Compound	Symmetry	Theory	Unit-cell parameter a [Å]	Lattice parameter c [Å]	ρ [g/cc]	Average nearest-neighbour interatomic distance [Å]
ordered In<sub>0.5</sub>Al<sub>0.5</sub>Sb	P3m1	DFT-r2SCAN	4.486	7.404	4.959	2.719